{"compound": "trigonal Fe3Co2Ni5", "space_group": "P3m1, No. 156", "method": "MACE-MPA-0 (machine-learned potential)", "V/N [Å³ per atom]": 11.3}
{"compound": "hexagonal Pt2Zn4GaSi", "space_group": "P-62m, No. 189", "method": "TM", "remark": "doubtful: it includes the strain energy of another functional's geometry", "heat of formation [eV per atom]": -0.39}